{"formula": "Cs2WO4", "sg": "Pnma", "case": "(011) surface", "xc": "r2SCAN+rVV10", "surface energy [J/m²]": 0.36}
{"formula": "ReSn₇Ag₁₆Te₈S₁₆", "sg": "Fmm2, orthorhombic", "case": "(010) surface", "xc": "r2SCAN+rVV10", "surface energy [J/m²]": 0.39}
{"formula": "Hf₄UC₅", "sg": "R3̄m, rhombohedral", "case": "(101̄7) surface", "xc": "r2SCAN+rVV10", "surface energy [J/m²]": 2.44}
{"formula": "V₈CrCa₇O₁₆", "sg": "P1, triclinic", "case": "(011̄) surface", "xc": "DFT (r2SCAN)", "remark": "may be polar", "surface energy [J/m²]": 1.01}
{"formula": "Nb₃AsTe₃", "sg": "P6₃/m, hexagonal", "case": "(123̄0) surface", "xc": "DFT (PBEsol)", "surface energy [J/m²]": 1.02}
{"formula": "ZnNiZr₄", "sg": "I422, tetragonal", "case": "(211) surface, spin polarization neglected", "xc": "DFT (r2SCAN)", "surface energy [J/m²]": 1.68}
{"formula": "Ir₅Sc₂B₃", "sg": "P4/mbm, tetragonal", "case": "(101) surface", "xc": "DFT (r2SCAN)", "remark": "perhaps lowered by a distortion", "surface energy [J/m²]": 1.97}
{"formula": "Ta₃S₄", "sg": "P3̄m1, trigonal", "case": "(0001) surface", "xc": "DFT (r2SCAN)", "surface energy [J/m²]": 0.05}
{"formula": "Ag2ZnIn2S5", "sg": "C2", "case": "(110) surface", "xc": "DFT (r2SCAN)", "surface energy [J/m²]": 0.44}
{"formula": "Al₂IrLi", "sg": "Fm3̄m, cubic", "case": "(221) surface", "xc": "DFT (r2SCAN)", "surface energy [J/m²]": 1.46}
{"formula": "Cd₄Au₂Ac", "sg": "I4/mmm, tetragonal", "case": "(310) surface", "xc": "DFT (r2SCAN)", "surface energy [J/m²]": 0.61}
{"formula": "A15 IrTi₃", "sg": "Pm3̄n, cubic", "case": "(221) surface", "xc": "r2SCAN+rVV10", "surface energy [J/m²]": 2.50}
{"formula": "BiLiGe₃Te₅", "sg": "R3m, rhombohedral", "case": "(112̄0) surface", "xc": "DFT (r2SCAN)", "surface energy [J/m²]": 0.35}
{"formula": "Rb2NiO2", "sg": "I4/mmm", "case": "(211) surface", "xc": "r2SCAN+U", "surface energy [J/m²]": 0.28}
{"formula": "SnPdMgLi", "sg": "F4̄3m, cubic", "case": "(210) surface", "xc": "DFT (r2SCAN)", "surface energy [J/m²]": 1.00}
{"formula": "Zr6ON2", "sg": "Pnnm", "case": "(111) surface", "xc": "DFT (r2SCAN)", "surface energy [J/m²]": 2.01}
{"formula": "InBa₄O", "sg": "Cmcm, orthorhombic", "case": "(001) surface", "xc": "r2SCAN+rVV10", "remark": "perhaps lowered by a distortion", "surface energy [J/m²]": 0.48}
{"formula": "SnCdAg₂SeS₃", "sg": "Cm, monoclinic", "case": "(001) surface", "xc": "r2SCAN+rVV10", "surface energy [J/m²]": 0.38}
{"formula": "Pt₅LaGe₂", "sg": "I4/mmm, tetragonal", "case": "(112) surface", "xc": "DFT (r2SCAN)", "surface energy [J/m²]": 0.44}
{"formula": "RhScSb", "sg": "Pnma, orthorhombic", "case": "(201) surface", "xc": "DFT (r2SCAN)", "surface energy [J/m²]": 1.17}
{"formula": "Sr2MgWO6", "sg": "I4/m", "case": "(110) surface", "xc": "DFT (r2SCAN)", "surface energy [J/m²]": 1.32}
{"formula": "CdCa₂P₂", "sg": "Cmc2₁, orthorhombic", "case": "(150) surface", "xc": "DFT (r2SCAN)", "surface energy [J/m²]": 0.86}
{"formula": "pseudobrookite TiGa₂O₅", "case": "(001) surface", "xc": "DFT (r2SCAN)", "surface energy [J/m²]": 1.09}
{"formula": "Cu₅Ca", "sg": "P6/mmm, hexagonal", "case": "(303̄1) surface", "xc": "DFT (r2SCAN)", "surface energy [J/m²]": 1.34}
{"formula": "TeSe₄", "sg": "Cc, monoclinic", "case": "(100) surface", "xc": "r2SCAN+rVV10", "surface energy [J/m²]": 0.11}
{"formula": "1T-nickel ditelluride", "case": "(0001) surface, spin polarization neglected", "xc": "optB86b-vdW", "surface energy [J/m²]": 0.37}
{"formula": "C14 zirconium dialuminide", "case": "(213̄0) surface", "xc": "DFT (r2SCAN)", "surface energy [J/m²]": 1.81}
{"formula": "silver tantalate", "sg": "R3̄c, rhombohedral", "case": "(101̄1) surface", "xc": "DFT (r2SCAN)", "remark": "may be polar", "surface energy [J/m²]": 1.38}
{"formula": "Fe8Co2Ga", "sg": "C2/m", "case": "(001) surface", "xc": "DFT (r2SCAN)", "surface energy [J/m²]": 2.26}
{"formula": "WTi₂Si₂", "sg": "P4/mbm, tetragonal", "case": "(221) surface", "xc": "DFT (r2SCAN)", "surface energy [J/m²]": 2.40}
{"formula": "Y3Sc2Sb3", "sg": "P63/mcm", "case": "(10-10) surface", "xc": "r2SCAN+rVV10", "surface energy [J/m²]": 1.09}
{"formula": "CaMg7Cd24Te32", "sg": "Fmm2", "case": "(010) surface", "xc": "DFT (r2SCAN)", "surface energy [J/m²]": 0.30}